formula & symmetry & case & functional & computed band gap [eV] & lab value \\
\hline
Au & P6/mmm & - & HSE06 & 0.00 & Au (phase not stated): band gap 0 eV (a metal, no gap) \\
ZrTa2NiSi4 (zirconium tantalum nickel silicide) & No. 25 & at 3 GPa & HSE12s & 0.00 & - \\